Simulation summary

crystal; symmetry; method; energy of formation [eV per atom]
La2AgAu4Al3; P-4m2; r²SCAN; -0.70
triclinic Cu₂Na₂NpTe₄; No. 2; r²SCAN+rVV10; -0.80